Computed values

formula  case  functional  remark  result
the reaction Ru(PhEt)(chd)* → Ru(cyclo[CH2CHCHCHCHCH])(PhEt)* + H* on Ru(0001) precovered with 3.8 NH per nm²  1.59 nm² cell, PhEt: ethylbenzene, chd: 1,3-cyclohexadiene  r²SCAN+rVV10//rev-vdW-DF2  the same calculation in rev-vdW-DF2 missed its lab check on clean surfaces' barriers  transition-state energy relative to the adsorbed reactant 1.19 eV; ΔE$_{a}$,app (covered − clean), with gas-phase reference states 0.51 eV
surface reaction SiCl$_{4}$_ads → SiCl$_{3}$_ads + Cl_ads on C54-type TiSi$_{2}$(131) terminated by both Si and Ti atoms (axis convention a < b < c)  -  r²SCAN+rVV10//rev-vdW-DF2  the same calculation in rev-vdW-DF2 missed its lab check  transition-state energy relative to the adsorbed reactant 0.28 eV; TS energy vs. gas-phase reactant -0.54 eV